Computed values

gamma-H₂CdO₂, Cd-site Ga, sublattice concentration 1/6
functional: DFT (r2SCAN)
substitution energy: -0.08 eV

Bi3Sb3Se2Te7 (Cm), P substituting for Se (next to 1 Bi and 2 Sb), 1 in 6
functional: PET-OMAD-S+D3(BJ) (machine-learned potential)
substitution energy: 0.94 eV

YCuSnS3 (Ama2), Mg substituting for Cu, 1 in 6
functional: DFT-PBEsol
substitution energy: -0.25 eV

BaMg2AgGe (I4mm), Si substituting for Ge, 1 in 5
functional: TM
remark: doubtful: it includes the strain energy of another functional's geometry
substitution energy: 0.38 eV

NiAg₁₁Sn₄ intermetallic (Pmm2, no. 25), Ag-site Au (site 1 of 7), sublattice concentration 1/22
functional: r²SCAN+SOC
remark: doubtful: it includes the strain energy of another functional's geometry
substitution energy: -0.21 eV

Mo₃Ge₄Si₂ (C2/m, no. 12), Ge-site As (next to 3 Ge, 5 Mo and 2 Si), sublattice concentration 1/12
functional: DFT-PBEsol
substitution energy: 0.24 eV

Sn₄S₃Se₅ (P3m1, no. 156), Se-site I (site 2 of 5), sublattice concentration 1/15
functional: rSCAN
remark: doubtful: it includes the strain energy of another functional's geometry
substitution energy: 0.36 eV

iron indium nitride (Fe₇InN₂) (Fm-3m, no. 225), In-site Ga, sublattice concentration 1/4
functional: PET-OMat-S (machine-learned potential)
substitution energy: -0.85 eV

lanthanum palladium germanide (LaPd₂Ge) (Pnma, no. 62), Pd-site Cu, sublattice concentration 1/16
functional: DFT-PBEsol
substitution energy: 1.06 eV

barium zinc arsenide (Ba₂ZnAs₂) (C2/c, no. 15), Zn-site Ga, sublattice concentration 1/6
functional: DFT-PBEsol
substitution energy: 0.43 eV

MgSc2Ir (Fm-3m), Hf substituting for Sc, 1 in 16
functional: DFT-PBEsol
substitution energy: 0.21 eV

c-Zr3N4 (I-43d), Mn substituting for Zr, 1 in 12
functional: PET-OMat-S (machine-learned potential)
substitution energy: 4.59 eV

hafnium zirconium iridium nitride (Hf₂ZrIrN) (Cmcm, no. 63), Ir-site Sn, sublattice concentration 1/6
functional: hybrid DFT (HSE06)
substitution energy: 2.17 eV

tungsten aluminum selenide (W₄AlSe₈) (F-43m, no. 216), Se-site Cl (4-fold site), sublattice concentration 1/16
functional: hybrid DFT (HSE06)
substitution energy: 0.16 eV

Ba₂GaAl intermetallic (R3m, no. 160), Ga-site Cd, sublattice concentration 1/7
functional: rev-vdW-DF2
remark: doubtful: it includes the strain energy of another functional's geometry
substitution energy: 0.75 eV

CaAg6Al6 (C2/m), Cd substituting for Ag (site 3 of 3), 1 in 12
functional: SevenNet-l3i5 (machine-learned potential)
substitution energy: 0.37 eV

SbSeO, Sb-site S in a sheet, sublattice concentration 1/10
functional: DFT-PBEsol
substitution energy: 1.99 eV

lutetium bismuth oxide (LuBiO₃) (Cc, no. 9), Bi-site Ge (3-fold site), sublattice concentration 1/8
functional: DFT-PBEsol
substitution energy: 0.53 eV

CdZnGeO₄ (I2₁2₁2₁, no. 24), Ge-site Sn, sublattice concentration 1/4
functional: rSCAN
remark: doubtful: it includes the strain energy of another functional's geometry
substitution energy: 1.17 eV

Sr₂ZnGa₃Al₄ intermetallic (P-4m2, no. 115), Ga-site Au (4-fold site), sublattice concentration 1/12
functional: r²SCAN+SOC
substitution energy: -0.72 eV

Ca₈As₅S (I-4, no. 82), As-site Sn (site 2 of 2), sublattice concentration 1/10
functional: SOGGA11
substitution energy: 1.13 eV

scandium gallium aluminum nitride (ScGa₃Al₃N₇) (Cm, no. 8), Al-site Zn (site 2 of 3), sublattice concentration 1/9
functional: DFT-PBEsol
substitution energy: 4.34 eV

Y2C3N6 (R-3c), In substituting for Y, 1 in 8
functional: rMS-RPBEl
remark: doubtful: it includes the strain energy of another functional's geometry
substitution energy: 5.21 eV

magnesium aluminum selenide (MgAl₂Se₄) (P-42m, no. 111), Al-site In, sublattice concentration 1/8
functional: hybrid DFT (HSE06)
substitution energy: 0.83 eV

Ta3Si5C8 (Pm), B substituting for Si (site 3 of 5), 1 in 10
functional: DFT (r2SCAN)
substitution energy: 1.30 eV

ScRh₂Pt intermetallic (P4/mmm, no. 123), Sc-site Hf, sublattice concentration 1/8
functional: DFT (r2SCAN)
remark: doubtful
substitution energy: -0.41 eV

BaSr₂Pd intermetallic (Cmcm, no. 63), Sr-site Ca, sublattice concentration 1/12
functional: DFT (LDA)
remark: doubtful: it includes the strain energy of another functional's geometry
substitution energy: 0.13 eV

Sr₄Cu₃Ga intermetallic (Pmm2, no. 25), Cu-site Sn (site 2 of 3), sublattice concentration 1/12
functional: DFT-PBEsol
substitution energy: -1.30 eV

barium iron oxide (BaFeO₃) (Pm-3m, no. 221), Ba-site Rb, sublattice concentration 1/7
functional: DFT (r2SCAN)
remark: doubtful: it includes the strain energy of another functional's geometry
substitution energy: 4.92 eV

L1₂-ordered Pt₃Ag, Ag-site Si, sublattice concentration 1/8
functional: AM05
remark: doubtful: it includes the strain energy of another functional's geometry
substitution energy: -1.58 eV

gallium aluminum nitride (Ga₃Al₄N₇) (Cm, no. 8), Ga-site Zn (site 1 of 3), sublattice concentration 1/6
functional: PET-MAD-S 1.6 (machine-learned potential)
substitution energy: 2.21 eV

Y₂IrPd₃Ga₄ intermetallic (P-4m2, no. 115), Ga-site Si (site 2 of 3), sublattice concentration 1/12
functional: DFT (r2SCAN)
substitution energy: -0.06 eV